Simulation summary

RuCdIn<sub>2</sub> [P4<sub>2</sub>/mnm, #136] was studied in r2SCAN+rVV10, where its density equals 8.42 g/cm³, its energy above competing phases equals 56 meV/atom, its cohesive energy equals 3.43 eV/atom and its states at Fermi level equals 0.47 per eV per atom.